Computed values

(100)-oriented Au$_2$Pd$_5$Sb surface (No. 139), film 6.1 angstroms in thickness by HSE06 -> work function 4.9 eV
Au$_3$PdZr$_2$ (No. 99), neutral antisite Zr on the Au sublattice (next to 5 Au and 5 Zr), 24 atoms per supercell, pure elements as reference by SevenNet-0 (machine-learned potential) -> formation energy E$_f$ 1.1 eV
Sc$_3$Lu$_5$C$_6$ (No. 1) by PBEsol -> ΔH$_f$ -0.4 eV/atom
PbSnS2 (C2/m) by MACE-MPA-0 (machine-learned potential) -> volume 26 Å3/atom